First-principles data

* θ-Al2O3 [C2/m], N on O's site next to interstitial H, charge 0, at a 3-fold site of O, Cs symmetry: PBEsol at r²SCAN's lattice H-N bond distance at the defect site 1.025 Å, H···A distance (A = nearest acceptor faced by the defect H, here O) 2.184 Å
* interstitial B near the interface of SiO2 on Si3N4, 1.1 Å into the amorphous Si3N4 from interface 2, bonded to 1 N + 2 O at charge +3, bonded to 1 N + 1 O + 1 Si at charge -1: HSE06 (remark: one site in one model) net spin magnetic moment in charge state +1 0.00 Bohr magnetons, nearest-neighbor distance of the B atom, to O, charge state +1 1.331 Å, q_IAO(B), charge state +1 0.12 e
* MoN [#62], chromium diffusing by the vacancy mechanism, on Mo's site, paired with a vacancy of Mo, axes b < c < a: optB86b-vdW on r²SCAN geometries (remark: not checked against measurements; the perfect host can distort, which makes this less sure) solute–vacancy binding energy (positive = attractive) 0.00 eV
* additional rhodium atom in the amorphous AlN matrix, charge -1, Fermi level at mid-gap, mean over cells' lowest sites: r²SCAN+rVV10 on r²SCAN geometries (remark: not checked against measurements; a learned potential made the glass) formation energy in the Rh-rich limit (bulk Rh reference) 1.56 eV, solution energy relative to an isolated Rh atom -4.23 eV
* hydroxylated (111) surface of bixbyite-type In2O3, bearing 3.4 bridging OH groups per square nanometre, reaction O-H* + ZrCp(NMe2)3 → O-Zr(C5H5)(NMe2)2* + HNMe2 (first ligand exchange), 1.78 nm² cell: RPBE//r²SCAN+rVV10 (remark: r2SCAN+rVV10 missed its lab check on barriers; a barrierless path may exist; the path ends above the lowest product, and the step's own rise may be far lower) ΔE‡_overall, largest rise from any state to a subsequent one, desorption step included 1.33 eV
* zinc-blende GaP [F-43m], vacancy of P, net spin 0 μB at charge -1 and 1 μB at charge -2: DD-r²SCAN (remark: one charge is never the lowest (negative U); such barriers missed their lab check, and real ones can be far lower) Marcus activation energy for electron capture by the defect in charge state -1 0.00 eV
* bixbyite O3Y2, yttrium-site tin (Sn_Y), charge -2, spin 1/2, on the Y site with 6 O at a mean 2.28 Å, about C3 symmetry, nucleus: O with 3 Y at 2.16 to 2.26 Å, 2.84 Å from the atom with the most spin, mean of 3 alike: HSE06 (remark: this charge is never the stable one) spin-up minus spin-down p occupation in the atom's PAW sphere 0.020 electrons
* amorphous oxide of Ga and Zn in the atomic ratio 1:2, Zn atom (bonded to 5 O; 2.42 Å from the defect) at an O vacancy holding one H (charge -1; as H on metal; the missing O was bonded to 1 Ga and 3 Zn; nearest metals Zn at 1.7 Å, Ga at 1.9 Å, Zn at 1.9 Å, Zn at 2.0 Å and Zn at 3.5 Å): r2SCAN (remark: not checked against measurements; a learned potential made the glass; it may ionize in a larger cell; metals trap two of the electrons, and in HSE06 such forms are almost never as stable as charge +1; without the cell's charged background, about 0.2 eV higher per unit of positive charge; with the core hole its sign may differ) Zn 1s binding energy shift in the initial-state approximation, relative to the Zn mean in the pristine film -0.16 eV, defect-induced initial-state shift in the Zn 1s binding energy of the same atom -0.19 eV
* bare TiN(100), etch step ClF3(g) → Cl (on 1 Ti) + 3 F (each on 1 Ti) (ClF3 breaking its Cl-F bond), 1.16 nm² cell: rev-vdW-DF2//r²SCAN+rVV10 (remark: not checked against measurements) reaction energy ΔEr from the isolated reactants to the product -12.47 eV
* amorphous oxide of In and Zn in the atomic ratio 2:1, In atom (bonded to 5 O; 3.93 Å from the defect) at an O vacancy (charge +2; the missing O was bonded to 3 In and 1 Zn; nearest metals Zn at 2.0 Å, In at 2.4 Å, In at 2.5 Å, In at 2.6 Å and In at 3.3 Å): LAK on r²SCAN geometries (remark: such values missed their lab check, which had only other elements; a learned potential made the glass) ¹¹⁵In quadrupolar coupling constant C_Q 212 MHz
* an extra Ru atom in amorphous CaMgSi2O6, charge +3, Fermi level at mid-gap, mean over cells' lowest sites: PBEsol on r²SCAN geometries (remark: not checked against measurements; a learned potential made the glass) formation energy in the Ru-rich limit (bulk Ru reference) 4.44 eV, solution energy relative to an isolated Ru atom -3.32 eV
* gaseous WCl3(OH), name: trichloro(hydroxo)tungsten: binary-encounter-Bethe (BEB) theory on G0W0 levels//ωB97X-D3(BJ) (remark: not checked against measurements) maximum total EI cross section 17.4 Å², E(σ_max) for electron-impact ionization 72 eV
* α-cristobalite SiO2(101) surface with 4.9 single silanol groups per nm², band of the O-H stretch of weakly hydrogen-bonded OH bonded to Si (the lower in wavenumber of 2 such; one mode per cell) at the reacting site before the step O-HfI3* + H2S → O-HfI2(SH)* + HI (earlier: HfI4 binds at O-H and loses I as HI), 1.6 nm² cell: PBEsol (remark: such values missed their lab check in r2SCAN+rVV10) harmonic vibrational frequency 3420 cm^-1
* solid (C5H4tBu)2MoH2, molecular crystal, space group P-1, 2 formula units per primitive cell: rev-vdW-DF2 (remark: this method missed its lab check on differences between like compounds; melting and decomposition are ignored; this method overstates metal-organics' vapor pressures, on average over tenfold; this functional's sublimation energies depend on the pseudopotentials) vapour pressure at 25 °C expressed as log₁₀(p/Pa) -3.2, vapour pressure at 75 °C expressed as log₁₀(p/Pa) -0.3, vapour pressure at 125 °C expressed as log₁₀(p/Pa) 1.9, vapour pressure at 175 °C expressed as log₁₀(p/Pa) 3.5, temperature at which the vapour pressure of the solid reaches 1 Torr 405 K
* InAlP2 (P-4m2) with a substitutional Mg concentration of 6.8×10²⁰/cm³ (6.25% of In lattice sites), ordered alloy, periodic array of neutral dopants, at the undoped r2SCAN lattice, no spin-orbit coupling: LAK on r²SCAN geometries (remark: not checked against measurements) energy of the conduction valley at 0.21 of the way from Γ to Z relative to the band edge in the undoped host 0.137 eV, doping-induced change in the separation from the CB minimum of the conduction valley at 0.21 along Γ→Z -0.011 eV, R-valley energy referenced to the CBM in the undoped host 0.323 eV, doped-minus-undoped energy of the conduction valley at R relative to the conduction band edge 0.018 eV
* Mo5Si3 [#140], W5Si3-type structure, in tension along [100], other stresses relaxed: r2SCAN stored elastic energy at 15% elongation 210.3 meV per atom, stored elastic energy at 17.5% elongation 261.1 meV per atom, stored elastic energy at 20% elongation 311.8 meV per atom, stored elastic energy at 22.5% elongation 361.3 meV per atom
* NV2 [#162], lithium diffusing by the vacancy mechanism, on V's site, paired with a vacancy of V: r2SCAN (remark: a structure wasn't relaxed in its final electronic state) lithium Bader net charge in the minimum-energy state 0.85 e, local magnetic moment on Li in the most stable configuration 0 Bohr magnetons, ΔV_rel (ground state) -4.0 Å3, nearest lithium-nitrogen separation in the lowest-energy state 1.96 Å
* bromine-passivated Ge(100)-2×1 surface with one bromine atom on each dimer atom, etch step (*Ge)2GeBr2 + HBr(g) → (*Ge)GeBr3 + *GeH (HBr breaking the Ge-Ge back bond; once the site has reacted with 1 HBr), 1.28 nm² cell: HSE06-D3(BJ)//r²SCAN+rVV10 (remark: not checked against measurements; includes the strain of a crowded layer) reactant adsorption energy (negative if bound) -0.29 eV, energy of the product state with respect to the non-interacting reactants -0.17 eV
* hydroxylated monoclinic HfO2(001), with 7.6 bridging OH per nm², reacted ClF3 (split into ClF2 (on Hf and O) and F (on Hf)), coverage 0.95 per nm²: r²SCAN on r²SCAN+rVV10 geometries (remark: other products may be lower) adsorbate-induced vacuum level shift relative to the adsorbate-free surface -0.23 eV
* F-passivated 2×1 Si(100) surface with each dimer atom capped by a single F, one impact of a neutral 5 eV F atom, incident along the normal, aimed at a point 0.1 Å from the highest Si atom, on a line that passes 0.59 Å from F 1.5 Å above the top and 0.10 Å from Si at the top, slab at 0 K, depths below the host's highest atom, negative above it: r²SCAN molecular dynamics (remark: one trajectory, not a mean) projectile depth at 1.2 fs -4.28 Å, projectile depth at 9.9 fs -3.65 Å, projectile depth at 18.8 fs -3.02 Å, projectile depth at 32.9 fs -2.48 Å, projectile depth at 48.7 fs -2.20 Å, projectile depth at 66.1 fs -1.70 Å
* Al3Cu2 [#164], randomly distributed Cu vacancies, 6.0 per 100 lattice sites, or 15% of the Cu sites: PBEsol atomic RMSD from ideal lattice sites 0.12 Å, ε₁,max over all cells, relative to the perfect crystal at equal volume, ±2 points 0.5 %
* one He atom on free-standing graphene with a four-atom hole (one C and its three neighbours): RPBE-D3(0) on r²SCAN+rVV10 geometries (remark: r2SCAN+rVV10 missed its lab check on the few such cases measured; partly strain, at r2SCAN+rVV10's lattice constant) ΔETS for permeation (vs. free gas) 0.75 eV, permeation barrier from the physisorbed state 0.78 eV
* Sn on Ru's site in amorphous Ru50Zr50, mean over sites: PBEsol on r²SCAN geometries (remark: not checked against measurements; a learned potential made the glass; sites were chosen for an easy hop of the host's atom) vacancy exchange barrier with a neighboring Ru vacancy 0.89 eV
* SiH3Cl* → SiH2Cl* + H* on F-precovered, Si-terminated NbSi2(10-12) (16.3 F/nm²), 1.53 nm² cell: rev-vdW-DF2 (remark: this method missed its lab check on clean surfaces' barriers; the surface itself rearranges; an adsorbed state may be short-lived; the layer rearranges into a higher form than its reference, and a lower one may exist; the layer has a lower arrangement that the search missed; the layer rearranges into a lower form than its reference; may include a further rebuilding of the surface; only an estimate, as no saddle converged) reverse activation energy relative to the separately adsorbed products 0.37 eV
* m-O2Zr, gallium–fluorine defect pair (Ga_Zr–F_i), charge -2, on the O site with 3 Zr at 2.05 to 2.16 Å, atom: Ga with 5 O at 1.91 to 2.30 Å, part of the defect: r2SCAN ground-state Bader charge of Ga 1.96 e
* Ru [P63/mmc], randomly placed In atoms on Ru sites, 12.0 per 100 lattice sites: r²SCAN on PBEsol geometries DOS at EF 0.85 states/(eV atom)
* wurtzite Al0.67Sc0.33N doped with 16.7% Y on the cation sites, (0001) film at -2% biaxial strain, one quasi-random Al24Sc16Y8N48 cell, uniform polarization reversal through the layered hexagonal structure: PBEsol (remark: the same calculation in r2SCAN+rVV10 missed its lab check; real films switch at far lower fields) Ec,int from the path's maximum slope, forward direction 30.5 MV/cm, intrinsic coercive field for backward switching, from the steepest slope of the energy path 30.3 MV/cm
* amorphous oxide with a metal composition of In:Ga:Zn = 1:3:6, Zn atom (with a share of the trapped electrons; neighbours O at 1.99, 2.05 and 2.11 Å; nearest metal Ga at 2.41 Å; 4.47 Å from the defect) at an O vacancy holding one H (charge -1; as H on metal; the missing O was bonded to 1 Ga and 3 Zn; nearest metals Ga at 1.8 Å, Zn at 2.0 Å, Zn at 2.0 Å, Zn at 2.6 Å and In at 3.3 Å): r2SCAN (remark: not checked against measurements; a learned potential made the glass; it may ionize in a larger cell; metals trap two of the electrons, and in HSE06 such forms are almost never as stable as charge +1; without the cell's charged background, about 0.2 eV higher per unit of positive charge; with the core hole its sign may differ) Zn 1s binding energy shift in the initial-state approximation, relative to the Zn mean in the pristine film 0.39 eV, defect-induced initial-state shift in the Zn 1s binding energy of the same atom 0.49 eV
* MgSe8Zn7 [#216], zinc-site cadmium (Cd_Zn), an ordered alloy, on the 4b site with 4 Se neighbours at a mean 2.47 Å, in the growth that favours it most, with chemical potentials relative to the elements of 0 eV for Cd and -0.17 eV for Zn: r²SCAN with HSE06 band edges (remark: not checked against measurements) energy of formation for net charge 0 with the electron chemical potential at the VBM 0.07 eV, formation energy with the Fermi level at midgap 0.07 eV
* slab model of the tetragonal Hf0.5Zr0.5O2 (101) surface (P42/nmc, free-standing, 3 cation layers), indexed on a 3.6 × 3.6 × 5.2 Å cell, Hf and Zr in alternate planes, with 4 × (O replaced by 2 F) on each face per 45 Å² cell: r²SCAN on r²SCAN+rVV10 geometries (remark: not checked against measurements; the bare film is only metastable; it may have no barrier to the lower form; only metastable) reaction energy relative to the bare film per O replaced by 2 F, consuming HF and releasing H2O (negative if favorable) -1.471 eV
* polar orthorhombic (Pca21) Hf0.25Zr0.75O2 with Sc on 12.5% of the cation sites and compensating vacancies on 3.12% of the O sites, stress-free, one quasi-random Zr21Hf7Sc4O62 cell, single domain, axis 1 the long one and 3 along the polarization as counted from fluorite: r2SCAN (remark: not checked against measurements) piezoelectric tensor component e31 -0.03 C/m2, piezoelectric tensor component e32 -1.50 C/m2, piezoelectric tensor component e15 0.01 C/m2, piezoelectric tensor component e24 0.74 C/m2
* m-phase ZrO2 (P21/c) containing magnesium at 6.25% and molybdenum at 6.25% of all cations, stress-free, one quasi-random Zr28Mg2Mo2O64 cell: r²SCAN+rVV10 mean static dielectric constant at fixed strain 21.5, smallest principal value of εr^S (static) 17.0, intermediate principal static κ at fixed strain 22.9, highest principal static k value at fixed strain 24.5